Simulation summary

amorphous Si₃N₄ substrate covered with NH₂ at 4.3 per nm² and NH at 4.3 per nm², etch step (*N)2SiF2 + HF(g) → (*N)SiF3 + *NH (HF breaking the Si-N back bond; once the site has reacted with 1 HF), at the Si that starts bonded to F at 1.59, F at 1.61, N at 1.73 and N at 1.75 Å, whose 1.73 Å bond breaks, 1.16 nm² cell; HSE06-D3(BJ)//r2SCAN+rVV10 (remark: one patch of a glass that a learned potential made; one site of one small amorphous model; the surface is metastable, as it has a lower form); theoretical gap of the thin slab with its surface states (before the step): 4.71 eV; highest occupied level of the slab (before the step, relative to vacuum): -5.53 eV; lowest unoccupied level of the slab (before the step, relative to vacuum): -0.82 eV
freestanding (001)-oriented HfO₂ thin film 6 cation layers thick, cut from the ferroelectric orthorhombic Pca2_1 phase, polar axis c, 1×2 cell, with 2 × (OH⁻ added on the positive face and H⁺ added on the negative face), doped with 2 La for Hf and 1 O vacancy per 52 Å² cell, dopants in the middle layers; r2SCAN+rVV10 (remark: not checked against measurements; the doped film is only metastable); mean effective coordination number of La: 6.0; mean bond length of La: 2.373 Å; mean Bader charge of La: 2.12 e; shortest distance from La to La: 3.55 Å; shortest distance from La to O vacancy: 1.79 Å; mean change in the bond vectors far from the dopants: 0.16 Å
short-circuited LaNiO₃/PbZr₀.₅Ti₀.₅O₃/LaNiO₃ (001) capacitor with a tetragonal P4mm film and NiO₂-terminated electrodes, 17 cation planes thick, ending in PbO, ordered alloy, cubic perovskite LaNiO3 strained to fit the film, abrupt single-domain model; RPBE on r2SCAN+rVV10 geometries (remark: not checked against measurements; the electrode is strained by up to 5.1%; sensitive to spin; carriers spilled into the film in r2SCAN+rVV10, so barriers and fields reflect a pinned band edge, not the interface); out-of-plane electric field in the film (negative if it opposes the polarization): -3.5 MV/cm
gaseous WCp(CO), name: carbonyl(cyclopentadienyl)tungsten; r2SCAN-D4//ωB97X-D3(BJ) (remark: not checked against measurements; a ground state's spin is unsure; the ion may have a lower form); adiabatic electron affinity: 1.12 eV
gaseous SiH2Cl, name: chlorosilyl radical; ωB97M-V//ωB97X-D3(BJ); change in the cation's energy on relaxing from the neutral's geometry: -0.98 eV; change in the anion's energy on relaxing from the neutral's geometry: -0.70 eV
the aqueous reaction CH3COOH + Si(OH)3(NH2) → Si(OH)3(OC(O)(CH3)) + NH3, undissociated molecules at 1 mol/L in pure water, no explicit solvent; ωB97M-V/SMD//B3LYP-D4 (remark: checked against only a few measurements); Gibbs energy of reaction at 25 °C: -21.1 kJ/mol; electronic energy of reaction: -26.2 kJ/mol
Si₂H₆* → SiH₃SiH₂* + H* on Mo(110) precovered with 10.7 F/nm², 1.12 nm² cell; RPBE//rev-vdW-DF2 (remark: the layer has a lower arrangement that the search missed; any barrier to entering the layer is left out); energy of the transition state relative to the gas-phase reactant: 0.39 eV
reaction Al(CH3CH(CH2)CH3)2(dmap)* → Al(CH3CH(CH2)CH3)2* + dmap* on Al-terminated θ-CuAl2(001), dmap: 1-dimethylamino-2-propoxide; rev-vdW-DF2 (remark: this method puts whole depositions too far uphill); reaction energy (each species adsorbed separately): 0.03 eV
the reaction MoO(OH)N* → MoON* + OH* on Mo/N-terminated β-Mo2N(001); harmonic transition-state theory on r2SCAN+rVV10//rev-vdW-DF2 (remark: the same calculation in rev-vdW-DF2 missed its lab check on barriers); log10 of the forward rate constant in s⁻¹ (200 °C): 0.8; log10 of the forward rate constant in s⁻¹ (300 °C): 2.8; log10 of the forward rate constant in s⁻¹ (400 °C): 4.2; log10 of the backward rate constant in s⁻¹ (300 °C, per site at unit coverages): 9.9
2H-MoS₂ in P6₃/mmc, defect pair of a substitutional nitrogen impurity at the sulfur site and the hydrogen interstitial, 2H polytype, at the measured lattice, charge 0, C3v symmetry, atom: the defect's N, with 1 H and 3 Mo as neighbours; DFT-r2SCAN; single-atom (Einstein) wavenumber (stiffest axis, with all other atoms held): 1065 cm-1; single-atom (Einstein) wavenumber (middle axis, with all other atoms held): 568 cm-1; single-atom (Einstein) wavenumber (softest axis, with all other atoms held): 565 cm-1
Ruddlesden-Popper Sr4Ti3O10, (001) film at -1% biaxial strain, space group Cmce, the ideal Ruddlesden-Popper cell's axes a ≤ b, single domain at 0 K and fixed strain; DFT (LDA) (remark: the same calculation in r2SCAN+rVV10 missed its lab check); mean static permittivity: 83.1; static permittivity normal to the film: 40.0; static permittivity along a: 105; static permittivity along b: 105; static permittivity along c: 40.0
one Cu atom on free-standing graphene with a divacancy whose 4 rim atoms are replaced by O; r2SCAN+rVV10 (remark: not checked against measurements); barrier to pass through the sheet from where it lands: 0.55 eV